DFT results

crystal  theory  remark  phonon thermal conductivity at room temperature [W/m-K]
non-crystalline Fe₅₇B₂₅Nb₁₈  r2SCAN meta-GGA  a learned potential made the glass; this method failed its lab check  0.75
non-crystalline Co₇₉Zr₁₃Si₈  r2SCAN meta-GGA  a learned potential made the glass; this method failed its lab check  0.82
non-crystalline Co₄₂Fe₃₉B₁₉  r2SCAN meta-GGA  a learned potential made the glass; this method failed its lab check  0.95
non-crystalline Co₇₉B₂₁  r2SCAN meta-GGA  a learned potential made the glass; this method failed its lab check  0.96
non-crystalline Fe₆₇B₂₀W₈Zr₅  r2SCAN meta-GGA  a learned potential made the glass; this method failed its lab check  0.70
non-crystalline Ni₈₀Ta₉P₆Al₅  r2SCAN meta-GGA  a learned potential made the glass; some cells are partly ordered; this method failed its lab check  0.78
amorphous Co64P22Nb14  r2SCAN meta-GGA  a learned potential made the glass; this method failed its lab check  0.77
non-crystalline Co₆₆Ta₁₇B₁₁Ga₆  r2SCAN meta-GGA  a learned potential made the glass; this method failed its lab check  0.66
non-crystalline Zr₇₂Fe₂₈  r2SCAN meta-GGA  a learned potential made the glass; this method failed its lab check  0.63
non-crystalline Co₆₄Fe₂₆B₁₀  r2SCAN meta-GGA  a learned potential made the glass; some cells are partly ordered; this method failed its lab check  1
amorphous Co50Fe21Ti17Nb12  r2SCAN meta-GGA  a learned potential made the glass; some cells are partly ordered; this method failed its lab check  0.88
non-crystalline Ni₈₈P₁₂  r2SCAN meta-GGA  a learned potential made the glass; some cells are partly ordered; this method failed its lab check  0.98
non-crystalline Co₆₆B₂₈C₆  r2SCAN meta-GGA  a learned potential made the glass; this method failed its lab check  0.89
amorphous Fe63Co26P11  r2SCAN meta-GGA  a learned potential made the glass; this method failed its lab check  0.96
amorphous Co66Fe20B14  r2SCAN meta-GGA  a learned potential made the glass; this method failed its lab check  0.95
non-crystalline Co₈₀B₁₃Hf₇  r2SCAN meta-GGA  a learned potential made the glass; this method failed its lab check  0.78
non-crystalline Fe₇₁B₂₃Ge₆  r2SCAN meta-GGA  a learned potential made the glass; this method failed its lab check  0.87
non-crystalline Co₆₅B₁₉Nb₁₆  r2SCAN meta-GGA  a learned potential made the glass; this method failed its lab check  0.84
amorphous Co59B30Zr11  r2SCAN meta-GGA  a learned potential made the glass; this method failed its lab check  0.75
non-crystalline Fe₅₈B₂₆Zr₁₁Mo₅  r2SCAN meta-GGA  a learned potential made the glass; this method failed its lab check  0.74
non-crystalline Fe₇₈B₁₃Mo₉  r2SCAN meta-GGA  a learned potential made the glass; this method failed its lab check  0.86
non-crystalline Co₀.₉Hf₀.₁  r2SCAN meta-GGA  a learned potential made the glass; some cells are partly ordered; this method failed its lab check  0.80
amorphous Co55B19P18Zr8  r2SCAN meta-GGA  a learned potential made the glass; this method failed its lab check  0.72
non-crystalline Fe₆₂B₂₉C₉  r2SCAN meta-GGA  a learned potential made the glass; this method failed its lab check  0.84
non-crystalline Fe₆₄B₂₃Y₁₃  r2SCAN meta-GGA  a learned potential made the glass; this method failed its lab check  0.65
non-crystalline Co₅₃Fe₂₇Zr₁₄Si₆  r2SCAN meta-GGA  a learned potential made the glass; some cells are partly ordered; this method failed its lab check  0.79
non-crystalline Co₇₁Ti₁₅B₁₄  r2SCAN meta-GGA  a learned potential made the glass; this method failed its lab check  0.91
amorphous Fe43Co34B15Ta8  r2SCAN meta-GGA  a learned potential made the glass; this method failed its lab check  0.73
non-crystalline Fe₆₂Co₂₆Zr₁₂  r2SCAN meta-GGA  a learned potential made the glass; some cells are partly ordered; this method failed its lab check  0.83
non-crystalline Fe₆₅Al₂₀B₁₅  r2SCAN meta-GGA  a learned potential made the glass; this method failed its lab check  0.84
amorphous Co84Y16  r2SCAN meta-GGA  a learned potential made the glass; this method failed its lab check  0.73
non-crystalline Fe₈₂B₁₂Ga₆  r2SCAN meta-GGA  a learned potential made the glass; this method failed its lab check  0.93